DFT results

At the r2SCAN level, monoclinic F<sub>5</sub>FeMn in C2/c shows a highest spin magnetic moment among all atomic sites of 4.560 μ_B.

According to r2SCAN, Cu2Cr2V2O11 in C2/m has a highest spin magnetic moment among all atomic sites of 1.740 μ_B.

At the vdW-DF-C09 level, orthorhombic HfO<sub>8</sub>Ti<sub>2</sub>V in Cmmm ([100] axis strained uniaxially by -0.8%) shows a highest spin magnetic moment among all atomic sites of 0.828 μ_B.

At the PBEsol level, tetragonal O<sub>9</sub>Pb<sub>3</sub>Ru<sub>2</sub>Sn in P4/mmm shows a highest spin magnetic moment among all atomic sites of 1.206 μ_B.

According to PBE, inverse Heusler AlCoMn<sub>2</sub> in F-43m (remark: doubtful) has a highest spin magnetic moment among all atomic sites of 2.397 μ_B.

According to r2SCAN, monoclinic CaLaO<sub>7</sub>V<sub>3</sub> in P2<sub>1</sub> has a highest spin magnetic moment among all atomic sites of 1.860 μ_B.

At the r2SCAN level, tetragonal Cu<sub>4</sub>GaNbO<sub>8</sub> in I-4m2 shows a highest spin magnetic moment among all atomic sites of 0.666 μ_B.

At the PBE level, hexagonal In<sub>3</sub>Ni<sub>6</sub>Tl in P6<sub>3</sub>/mmc shows a highest spin magnetic moment among all atomic sites of 0.000 μ_B.